With r2SCAN with HSE06's shift, we obtain for amorphous In₀.₇₂Sn₀.₁₆Al₀.₁₂Ox (remark: a learned potential made the glass) a refractive index at 633 nm of 2.086.

With r2SCAN with HSE06's shift, we obtain for amorphous Sn₀.₂₉Zn₀.₂₉In₀.₂₈Ge₀.₁₄Ox (remark: a learned potential made the glass) a refractive index at 633 nm of 2.048.

Calculations on amorphous zinc indium oxide (In/(Zn+In) = 0.42) with r2SCAN with HSE06's shift (remark: a learned potential made the glass) yield a refractive index at 633 nm of 2.174.

Calculations on amorphous In61Zn29Sn10 oxide with r2SCAN with HSE06's shift (remark: a learned potential made the glass) yield a refractive index at 633 nm of 2.132.

With r2SCAN with HSE06's shift, we obtain for amorphous SiH (atomic ratio Si:H = 73:27, mass density 1.936 g cm⁻³) (remark: a learned potential made the glass; this method failed a lab check: refractive index) a refractive index at 633 nm of 3.479.

Calculations on amorphous Zn55Sn24Ga21 oxide with r2SCAN with HSE06's shift (remark: a learned potential made the glass) yield a refractive index at 633 nm of 2.022.

Calculations on amorphous BCNH (atomic ratio B:C:N:H = 46:15:10:29, mass density 1.851 g cm⁻³) with r2SCAN with HSE06's shift (remark: a learned potential made the glass; this method failed a lab check: refractive index) yield a refractive index at 633 nm of 2.455.

Calculations on amorphous Si₀.₅N₀.₂₅H₀.₁₇O₀.₀₈ (mass density 2.467 g cm⁻³) with r2SCAN with HSE06's shift (remark: a learned potential made the glass; this method failed a lab check: refractive index) yield a refractive index at 633 nm of 2.690.

With r2SCAN with HSE06's shift, we obtain for amorphous Sn68Si22Mg10 oxide (remark: a learned potential made the glass) a refractive index at 633 nm of 1.912.

With r2SCAN with HSE06's shift, we obtain for amorphous In₀.₆₃Si₀.₂₆Al₀.₁₁Ox (remark: a learned potential made the glass) a refractive index at 633 nm of 1.894.

With r2SCAN with HSE06's shift, we obtain for amorphous SiN (mass density 2.971 g cm⁻³) (remark: a learned potential made the glass; this method failed a lab check: refractive index) a refractive index at 633 nm of 2.414.

Calculations on amorphous indium zinc gallium oxide (Zn/(In+Zn+Ga) = 0.27, Ga/(In+Zn+Ga) = 0.14) with r2SCAN with HSE06's shift (remark: a learned potential made the glass) yield a refractive index at 633 nm of 2.111.